Simulation summary

Calculations on the reaction Zr(TMEDA)* + 4 F* → Zr vacancy + ZrF4(TMEDA)(g) (TMEDA = tetramethylethylenediamine) at a top Zr atom (originally bonded to 6 F) on β-ZrF4 (100) surface (1.54 nm² cell) with r²SCAN+rVV10 (remark: not checked against measurements) yield an etch product desorption energy of 3.56 eV.
With r²SCAN+rVV10, we obtain for the reaction Ru(acac)2* → Ru(acac)2(g) at the added Ru atom (originally bonded to 3 Ru) on Ru(0001) with an adatom (1.57 nm² cell) (remark: not checked against measurements) an etch product desorption energy of 4.58 eV.
With RPBE//r²SCAN+rVV10, we obtain for the reaction Ga(CH3)3* → Ga vacancy + Ga(CH3)3(g) at a top Ga atom (originally bonded to 5 F) on amorphous GaF3 (a-GaF3) (1.39 nm² cell) (remark: not checked against measurements; a state may be metastable; one site of one small amorphous model) an etch product desorption energy of 1.40 eV.
Calculations on the reaction Fe(acac)3* + 3 H* (on O) → Fe vacancy holding 3 H + Fe(acac)3(g) at a top Fe atom (originally bonded to 5 O) on bare (01-12) face of alpha-phase Fe2O3 (1.35 nm² cell) with RPBE//r²SCAN+rVV10 (remark: not checked against measurements; a state may be metastable; another spin state is close in energy; crowded by its periodic images) yield an etch product desorption energy of -1.06 eV.
With HSE06-D3(BJ)//r²SCAN+rVV10, we obtain for the reaction La(CO)2* + 3 F* → La vacancy + LaF3(CO)2(g) at a top La atom (originally bonded to 9 F) on LaF3 (0001) surface (1.33 nm² cell) (remark: not checked against measurements; a state may be metastable) an etch product desorption energy of 2.97 eV.
With rev-vdW-DF2//r²SCAN+rVV10, we obtain for the reaction In(hfac)3* → In vacancy + In(hfac)3(g) at a top In atom (originally bonded to 3 O and 3 F) on fluorinated bixbyite In2O3(111), F areal density 3.4 × 10¹⁴ cm⁻² (1.78 nm² cell) (remark: not checked against measurements; a state may be metastable) an etch product desorption energy of 2.13 eV.
Calculations on the reaction Hf(OiPr)* + 3 F* → Hf vacancy + HfF3(OiPr)(g) at a top Hf atom (originally bonded to 6 F) on HfF4(100) (1.52 nm² cell) with RPBE//r²SCAN+rVV10 (remark: not checked against measurements) yield an etch product desorption energy of 0.99 eV.
Calculations on the reaction Sc(NMe2)* + 2 F* → Sc vacancy + ScF2(NMe2)(g) at a top Sc atom (originally bonded to 5 F) on 5-coordinated surface site of ScF3 (100) (1.62 nm² cell) with rev-vdW-DF2//r²SCAN+rVV10 (remark: not checked against measurements; a state may be metastable; the vacancy's form may be peculiar to r2SCAN+rVV10) yield an etch product desorption energy of 5.05 eV.